Simulation summary

La3Au3Sb4 (space group I-43d); PET-OMat-S (machine-learned potential); mean atomic volume 27 Å³ per atom
Na₂ZnSnCl₆ (space group R3); PBEsol (remark: without LO-TO splitting); top zone-centre optical mode 258 1/cm
Ba₂Au₄Zn₃Ga (space group P4̄m2), (001) in-plane biaxial strain of +4.5%, no out-of-plane cell relaxation; LDA; DOS near E_F (about ±0.2 eV) 0.409 states/eV per atom
In₂Ga₃P₄Sb (space group Cm), under uniaxial strain of -2.4% in the [010] direction; PBEsol; calculated smallest direct gap 0.487 eV
K₂Zr₂O₅ (space group C2/m); LDA; calculated smallest direct gap 3.599 eV
Y₂MnCuSi₄ (space group Amm2); PBEsol+DMFT; largest persistent d-electron local moment in the paramagnet 1.333 Bohr magnetons; largest instantaneous d-electron local moment 2.224 Bohr magnetons; ratio of the quasiparticle effective mass to the band mass 1.906
ScBN₂ (space group R3m); SCAN (remark: doubtful); direction-averaged hole mass m_h (harmonic mean) 0.728 m0
InAl₃As₂Sb₂ (space group P3m1); WC (remark: doubtful: it includes the strain energy of another functional's geometry); formation energy -0.2 eV per atom
CuMoFe₂Pt₄ (space group P4/mmm); PBEsol+DMFT; largest persistent d-electron local moment in the paramagnet 2.600 Bohr magnetons; largest instantaneous d-electron local moment 2.820 Bohr magnetons
Sc₄N₂Te₃ (space group Pnma), under uniaxial strain of +1.5% in the [100] direction; PET-MAD-S 1.6 (machine-learned potential); E_strained − E_unstrained 1.413 meV per atom; stress along the uniaxial loading direction (positive for tension) 1.318 GPa
half-Heusler TiPtGe, biaxially strained by -1.2% in the (110) plane; r2SCAN (remark: doubtful); electron effective mass m* 0.56 m0
Bi₃InS₆ (space group R3m); PBEsol+D3(BJ); calculated energy gap 0.9 eV